Crystal, System, Theory, Remark, Oxygen-17 quadrupolar coupling C_Q [MHz]
low-density non-crystalline InGaZnO4 (mass density 5.53 g/cm³), "O atom (bonded to 2 Ga and 1 Zn; to 1 In, 2 Ga and 1 Zn without the defect; 3.92 Å from the defect) at an O vacancy holding one H (charge -1; as H on metal; the missing O was bonded to 2 In and 1 Zn; nearest metals Zn at 1.7 Å, In at 1.7 Å, In at 2.3 Å, Zn at 3.2 Å and In at 3.3 Å)", HSE06 on r2SCAN geometries, "such values missed their lab check; a learned potential made the glass; metals trap two of the electrons, and in HSE06 such forms are almost never as stable as charge +1; the sign means little, as η is near 1", 2.72